Calculated properties

* Ag₂HgGeTeSe₃ [P1], V_Ag×, Ag-rich: r²SCAN+rVV10 formation energy 0.49 eV
* Ga2S5 [C2/m]: r²SCAN+rVV10 volume 21.3 Å³ per atom
* Sc₄Ni₃Ir [Im3̄m]: r2SCAN net magnetic moment 0.00 μB per atom
* AuAl₇W₁₂O₄₈ [P1]: r2SCAN volume 15.5 Å³ per atom
* Ag₂PbSe₃(112) slab [Cc]: r²SCAN+rVV10 (remark: perhaps lowered by a distortion) surface energy 0.36 J/m²
* Gd₃AlO₆ [Cmc2₁]: PBEsol, at the ground state's structure estimated depth of Ce³⁺'s 5d level below the conduction band 0.47 eV
* Ba₂SrTeO₆ [C2/m]: HSE06 calculated least direct gap 5.48 eV, density 6.15 g/cm³, energy above competing phases -42 meV/atom
* Zn4Ni5Te3O18 [C2/c]: r²SCAN+U (remark: the magnetic order is undecided) largest atomic moment 1.70 μB, magnetisation 0.00 T, lead of parallel spins over the best other order -4 meV per magnetic atom
* TbAl4 [Imma]: r2SCAN volume 18.8 Å³ per atom
* AgZnGaTe₃ [Cm]: HSE06 calculated least direct gap 0.98 eV
* ScMg₁₂ [I4/mmm]: r2SCAN formation energy 0.05 eV per atom
* CaMoO3 [Pnma]: r2SCAN net magnetic moment 0.00 μB per atom
* CuPtSbS₂(130) slab [Cmc2₁]: r²SCAN+rVV10 work function 5.14 eV
* Al₂SbP [I4̄2d]: HSE06 calculated band gap 1.81 eV
* spinel Cu₂GeO₄: HSE06 formation energy -1.14 eV per atom
* silver thioarsenate [Pmn2₁]: DD-RSH-CAM with spin-orbit coupling calculated band gap 2.04 eV